Calculated properties

Crystal  Case  Theory  Remark  Result
gaseous SiH2FBr  name: bromofluorosilane  CCSD(T)//ωB97X-D3(BJ)  not checked against measurements  adiabatic electron affinity 0.04 eV; anion vertical detachment energy 2.34 eV
gaseous GaCl(NMe3)  name: chloro(trimethylamine)gallium  PBE0-D3(BJ)//ωB97X-D3(BJ)  not checked against measurements; more diffuse functions might bind the anion more; the ion is at best metastable; a dipole-bound anion wouldn't show in this basis  adiabatic electron affinity 0.00 eV